First-principles data

| Crystal | Symmetry | Case | Functional | E_surf [J/m²] |
|---|---|---|---|---|
| SrTe2 | I4/mcm | (100) surface, 10.4 Å film | HSE06 hybrid DFT | 0.39 |